When HfCl4 adsorbed on a full inhibitor layer of pyridine (bound by pyridine → C5H4N* + ½ H2; 4.2 per nm²) on clean Pt(111) surface (simulation cell cross-section 1.67 nm²) is calculated with transition-state theory on optB88-vdW//r²SCAN+rVV10 (remark: not checked against measurements; with estimated vibrations), the Arrhenius activation energy of molecular desorption (250 °C) is 0.54 eV, the log10 of the rate constant of molecular desorption in s⁻¹ (150 °C) is 10.7, the log10 of the rate constant of molecular desorption in s⁻¹ (250 °C) is 11.9 and the log10 of the rate constant of molecular desorption in s⁻¹ (350 °C) is 12.8. We ran optB88-vdW//r²SCAN+rVV10 on the reaction Hf(NMe2)4 → C8H23HfN4* + H* (by C-H scission; Hf(NMe2)4 = tetrakis(dimethylamido)hafnium) at a full inhibitor layer of butyltrihydroxysilane (bound by Si(nBu)(OH)3 → SiC4H11O3* + ½ H2; 5.1 per nm²) on clean Ru(0001) surface (simulation cell cross-section 1.57 nm²) (remark: not checked against measurements; from a constrained structure, not a true saddle) and found that its transition-state energy (relative to the separated reactants) is 6.36 eV, its activation barrier (from the adsorbed state) is 7.23 eV and its shift of the transition-state energy by the inhibitor (inhibited less uninhibited surface, each at its best site) is 9.09 eV. When the reaction HfCl4 → HfCl3* + Cl* at a full inhibitor layer of 1,3-dimethylimidazol-2-ylidene (bound by IMe + H* → C5H9N2*; 0.8 per nm²) on amorphous HfO2 with 6.7 OH/nm² (simulation cell cross-section 1.19 nm²) is calculated with ωB97M-V//r²SCAN+rVV10 (remark: not checked against measurements; in the adsorbed product the ligand only bridges to the surface; one patch of a glass that a learned potential made), the reaction energy (from the separated reactants to the adsorbed products) is -3.17 eV. When the reaction O-[C3H9Si]* + Ru(EtCp)2 → O-Ru(EtCp)* + [C3H9Si]EtCp (Ru(EtCp)2 = bis(ethylcyclopentadienyl)ruthenium) at a full inhibitor layer of (dimethylamino)trimethylsilane (bound by SiMe3(NMe2) + H* → SiC3H9* + C2H7N; 2.7 per nm²), less one molecule per cell, on a-MoO3 surface (4.1 OH nm⁻²) representing the native oxide of molybdenum (10 Pa gas pressure, 1.46 nm² cell) is calculated with transition-state theory on HSE06-D3(BJ)//r²SCAN+rVV10 (remark: not checked against measurements; a lower path may exist; a structure isn't fully relaxed; from a constrained structure, not a true saddle; its electronic state is in doubt; one patch of a glass that a learned potential made; with estimated vibrations), the log10 of the rate constant of the reaction from the adsorbed state in s⁻¹ (250 °C) is -44.9. When the reaction Si-H* + Ru(dmbd)(CO)3 → Si-Ru(CO)3(dmbd·H)* (Ru(dmbd)(CO)3 = tricarbonyl(2,3-dimethylbutadiene)ruthenium) on 2×1 reconstruction of Si(100) with one NH2 and one H coadsorbed on each dimer and NH2 at the same end of every dimer in a row (simulation cell cross-section 1.18 nm²) is calculated with r²SCAN+rVV10 (remark: not checked against measurements), the reaction energy (from the separated reactants to the adsorbed products) is -0.17 eV. We ran transition-state theory on optB88-vdW//r²SCAN+rVV10 on the reaction Ru(cymene)(chd·H)* + H2 → Ru(chd·H)(H2)* + cymene (with the co-reactant's H-H bond parted) on amorphous Si3N4 with 4.3 NH2 and 4.3 NH per nm², carrying the product of N-H* + Ru(cymene)(chd) → N-Ru(cymene)(chd·H)* (1.16 nm² cell, gas at 10 Pa) (remark: not checked against measurements; its edge-sharing tetrahedra may be unusually reactive; one patch of a glass that a learned potential made; the reference surface relaxed to a lower form; the slab has a lower form; the surface rearranged as it relaxed; with estimated vibrations) and found that its log10 of the rate constant of desorption of the gaseous product in s⁻¹ (250 °C) is 11.3. When MoF6 adsorbed on a full inhibitor layer of butylphosphonic acid (bound by BuPO3H2 → PC4H10O3* + ½ H2; 5.4 per nm²), less one molecule per cell, on clean W(110) surface (simulation cell cross-section 1.48 nm²) is calculated with transition-state theory on optB88-vdW//r²SCAN+rVV10 (remark: not checked against measurements; the reference layer relaxed to a lower form; with estimated vibrations), the Arrhenius activation energy of molecular desorption (400 °C) is 3.12 eV, the log10 of the rate constant of molecular desorption in s⁻¹ (250 °C) is -13.5, the log10 of the rate constant of molecular desorption in s⁻¹ (400 °C) is -6.8 and the log10 of the rate constant of molecular desorption in s⁻¹ (550 °C) is -2.6. When the reaction Ru(dmpd)* + H2 → RuH* + Hdmpd on methylated amorphous SiO2 (a model of SiOCH), with 2.8 Si-CH3 and 1.4 OH per nm², carrying the product of O-H* + Ru(dmpd)2 → O-Ru(dmpd)* + Hdmpd (simulation cell cross-section 1.45 nm²) is calculated with r²SCAN+rVV10 (remark: one patch of a glass that a learned potential made; the precursor's own reaction is doubtful; the slab may have a lower form), the H-C distance at the transition state (a bond that the reaction forms) is 1.72 Å, the Ru-H distance at the transition state (a bond that the reaction forms) is 1.61 Å, the H-H distance at the transition state (a bond that the reaction breaks) is 1.56 Å, the Ru-C distance at the transition state (a bond that the reaction breaks, shortest of 5) is 2.05 Å, the Ru-C distance at the transition state (a bond that the reaction breaks, longest of 5) is 2.28 Å and the lower bound on the transition state's imaginary frequency is 514 cm-1. When the reaction Ru(EtCp)* + H2 → RuH* + EtCpH on Cu2O(100) with 5.6 bridging OH per nm² (a model of copper's native oxide), carrying the product of O-H* + Ru(EtCp)(dmpd) → O-Ru(EtCp)* + Hdmpd (1.43 nm² cell, gas at 10 Pa) is calculated with transition-state theory on HSE06-D3(BJ)//r²SCAN+rVV10 (remark: not checked against measurements; a spin crossing wasn't calculated; its electronic state is in doubt; the precursor's own reaction is doubtful), the Arrhenius activation energy of the reaction from the adsorbed state (250 °C) is 1.32 eV, the log10 of the rate constant of the reaction from the adsorbed state in s⁻¹ (250 °C) is -2.3, the log10 of the reverse rate constant in s⁻¹ (250 °C) is 3.7 and the log10 of the forward rate per site in s⁻¹, ignoring the reverse reaction (250 °C) is -9.8. We ran rev-vdW-DF2//r²SCAN+rVV10 on the reaction Mo(cht)(CO)3 → C10H7MoO3* + H* (by C-H scission, on the surface's metal atoms; Mo(cht)(CO)3 = tricarbonyl(cycloheptatriene)molybdenum) at a full inhibitor layer of 3-hexyne (bound by hexyne → C6H9* + ½ H2; 2.8 per nm²) on TiN (100), bare (simulation cell cross-section 1.78 nm²) (remark: not checked against measurements; a product has no bond to the surface, and might desorb) and found that its reaction energy (from the separated reactants to the adsorbed products) is 0.70 eV. We ran transition-state theory on HSE06-D3(BJ)//r²SCAN+rVV10 on the reaction Ru(CO)3(C4H5)* + H2 → Ru(CO)2(C4H5)(H2)* + CO on wurtzite CoO(0001) with 5.7 bridging OH per nm² (a model of cobalt's native oxide), carrying the product of Ru(tmm)(CO)3 → C7H5O3Ru* + H* (by C-H scission, and then H2O leaves to the gas, taking the surface's OH with it) (10 Pa gas pressure, 1.40 nm² cell) (remark: not checked against measurements; a lower path may exist; the precursor's own reaction is doubtful) and found that its log10 of the net rate per site in s⁻¹, ignoring competing reactions (150 °C) is -27.2, its log10 of the net rate per site in s⁻¹, ignoring competing reactions (250 °C) is -21.4, its log10 of the net rate per site in s⁻¹, ignoring competing reactions (350 °C) is -17.5 and its log10 of the net rate per site in s⁻¹, ignoring competing reactions (450 °C) is -14.6. When the reaction MoO2Br2 → MoO2Br* + Br* at a full inhibitor layer of butanethiol (bound by BuSH → C4H9S* + ½ H2; 5.9 per nm²) on bare Mo(110) (1.54 nm² cell, gas at 10 Pa) is calculated with transition-state theory on optB88-vdW//r²SCAN+rVV10 (remark: not checked against measurements; from a constrained structure, not a true saddle; other bonds change too; the inhibitors move aside, over an unknown barrier; the top may be a constrained point on the way into the layer; with estimated vibrations), the log10 of the reverse rate constant in s⁻¹ (400 °C) is -11.7. When the reaction Si-H* + Si3H8 → Si-SiH(SiH3)2* + H2 on Si0.5Ge0.5(100)-2×1 surface with one hydrogen atom bonded to each end of every dimer (10 Pa gas pressure, 1.22 nm² cell) is calculated with transition-state theory on optB88-vdW//r²SCAN+rVV10 (remark: r2SCAN+rVV10 missed its lab check on sticking probabilities; one random arrangement of the alloy; with estimated vibrations), the log10 of the rate constant of the reaction from the adsorbed state in s⁻¹ (250 °C) is -5.6. When the reaction O-[C10H23Si]* + MoO2Cl2 → O-MoOCl2(O[C10H23Si])* at a full inhibitor layer of (dimethylamino)dimethyl(octyl)silane (bound by SiMe2(nOct)(NMe2) + H* → SiC10H23* + C2H7N; 2.7 per nm²), less one molecule per cell, on amorphous Al2O3 with 7.2 OH/nm² (simulation cell cross-section 1.11 nm²) is calculated with rev-vdW-DF2//r²SCAN+rVV10 (remark: not checked against measurements; one patch of a glass that a learned potential made; the slab has a lower form), the transition-state energy (relative to the separated reactants) is 0.52 eV, the activation barrier (from the adsorbed state) is 0.97 eV and the reaction energy (from the separated reactants to the adsorbed products) is -0.74 eV. When (tert-butylimido)tris(dimethylamido)tantalum adsorbed on a full inhibitor layer of butanethiol (bound by BuSH → C4H9S* + ½ H2; 6.1 per nm²) on clean Cu(111) surface (simulation cell cross-section 1.48 nm²) is calculated with r²SCAN+rVV10, the shortest distance from the molecule's H to an inhibitor's H is 2.31 Å, the height of the precursor's Ta above the undisturbed layer's top heavy atom is 4.5 Å and the net Bader charge of the adsorbed molecule is 0.01 e. When the reaction C6H11O* + H2 → C6H12O + H* at a full inhibitor layer of 3-hexyne (bound by hexyne + H* → C6H11*; 2.7 per nm²) on amorphous WO3 with 4.1 OH per nm² (a model of tungsten's native oxide) (1.46 nm² cell, gas at 10 Pa) is calculated with transition-state theory on optB88-vdW//r²SCAN+rVV10 (remark: r2SCAN+rVV10 missed its lab check on layers' densities and losses; one patch of a glass that a learned potential made), the Arrhenius activation energy of the reaction from the adsorbed state (250 °C) is 2.35 eV, the log10 of the rate constant of the reaction from the adsorbed state in s⁻¹ (250 °C) is -11.5, the log10 of the reverse rate constant in s⁻¹ (250 °C) is 1.6, the log10 of the rate constant of desorption of the gaseous product in s⁻¹ (250 °C) is 12.0 and the log10 of the reaction probability per collision (250 °C) is -25.0. When bis(ethylcyclopentadienyl)ruthenium adsorbed on a full inhibitor layer of aniline (bound by aniline → C6H6N* + ½ H2; 3.0 per nm²), less one molecule per cell, on clean Rh(111) surface (10 Pa gas pressure, 0.99 nm² cell) is calculated with transition-state theory on r²SCAN+rVV10 (remark: not checked against measurements; r2SCAN+rVV10's magnetism here may be an artefact; with estimated vibrations), the log10 of the equilibrium fractional coverage by the intact molecule, ignoring reactions (250 °C) is -3.9. We ran transition-state theory on optB88-vdW//r²SCAN+rVV10 on the reaction CoCp(CO)2 → Co(CO)2* + C5H5* (CoCp(CO)2 = dicarbonyl(cyclopentadienyl)cobalt) at a full inhibitor layer of (dimethylamino)trimethylsilane (bound by SiMe3(NMe2) → SiC5H14N* + ½ H2; 2.0 per nm²) on clean Co(0001) surface (10 Pa gas pressure, 1.47 nm² cell) (remark: not checked against measurements; a higher saddle may lie on the way; no saddle was found; other bonds change too; the inhibitors move aside, over an unknown barrier; the product can fall back, so it assumes a further step that takes 1 s; the products lie above the transition state; with estimated vibrations) and found that its log10 of the net rate per site in s⁻¹, ignoring competing reactions (150 °C) is -6.4, its log10 of the net rate per site in s⁻¹, ignoring competing reactions (250 °C) is -5.2 and its log10 of the net rate per site in s⁻¹, ignoring competing reactions (350 °C) is -5.4. When the reaction RuCp2 → Ru(C5H5)* + C5H5* (RuCp2 = bis(cyclopentadienyl)ruthenium) on native-oxide model for ruthenium consisting of a disordered RuO2 layer on Ru(0001) with 3.8 OH per square nanometre (simulation cell cross-section 1.57 nm²) is calculated with RPBE//r²SCAN+rVV10 (remark: r2SCAN+rVV10 missed its lab check on barriers; a lower path may exist; a structure isn't fully relaxed; its electronic state is in doubt; one patch of a glass that a learned potential made; the saddle may be that of another motion), the activation barrier (from the adsorbed state) is 1.84 eV and the transition-state energy (relative to the separated reactants) is 2.25 eV. We ran optB88-vdW//r²SCAN+rVV10 on the reaction Mo(MeCp)(CO)2(NO) → Mo(CO)2(NO)* + MeCp* (Mo(MeCp)(CO)2(NO) = dicarbonyl(methylcyclopentadienyl)(nitrosyl)molybdenum) on amorphous Ta2O5 with 4.7 OH/nm² (simulation cell cross-section 1.27 nm²) (remark: r2SCAN+rVV10 missed its lab check on barriers; one patch of a glass that a learned potential made; the saddle may be that of another motion; the slab has a lower form) and found that its activation barrier (from the adsorbed state) is 1.91 eV and its transition-state energy (relative to the separated reactants) is 0.48 eV.